DFT results

r²SCAN gives Y$_8$As$_4$PSe$_3$ (R$\bar{3}$m) a partial DOS of Y 4d states at E$_F$ per eV and Y atom of 0.49, a partial DOS of As 4s states at E$_F$ per eV and As atom of 0.003, a partial DOS of As 4p states at E$_F$ per eV and As atom of 0.077, a partial DOS of P 3p states at E$_F$ per eV and P atom of 0.075 and a partial DOS of Se 4p states at E$_F$ per eV and Se atom of 0.068.
r²SCAN gives MoMnCo2 (Fm-3m) an unscreened Drude plasma frequency ħω_p of 3.35 eV, a lowest volume plasmon energy E$_p$ of 15.52 eV, an α$_s$ (opaque sample) of 41 %, a visible light transmission (VLT) through a 10 nm film of 10 % and an avg. Im ε$_{inter}$ for λ from 800 to 2500 nm of 28.
r²SCAN gives Y$_2$GaSe (R$\bar{3}$m) an intensity reflection coefficient at 450 nm of 31 %, an intensity reflection coefficient at 550 nm of 41 %, an intensity reflection coefficient at 633 nm of 50 % and an intensity reflection coefficient at 650 nm of 51 %.
r²SCAN+SOC gives In$_{10}$SnS$_{14}$ (Pm) a bandgap (r2SCAN, SOC included) of 1.26 eV.
r²SCAN predicts that NaTlMgF6 (P42nm) has a ⟨q$_{Bader}$⟩(Na) of 0.91 e, a ⟨q$_{Bader}$⟩(Tl) of 1.96 e, a ⟨q$_{Bader}$⟩(Mg) of 1.80 e and a ⟨q$_{Bader}$⟩(F) of -0.78 e.
HSE predicts that Cs2RbPuO5 (Immm) has a calculated bandgap of 3.1 eV.
r²SCAN gives ZnPuO$_4$ (Pnc2) a hole effective mass along c of 2.1 mₑ, a b-axis hole mass m$_h$,b of 3.2 mₑ and a hole eff. mass (a direction) of 32 mₑ.
r²SCAN predicts that Ra$_2$PmPtO$_6$ (Fm$\bar{3}$m) (remark: 4f levels left out) has a net magnetic moment excluding 4f moments of 1 μB per formula unit, a magnetization excluding 4f moments of 0.074 T and a Fermi-level spin polarization in percent (4f moments excluded) of -100.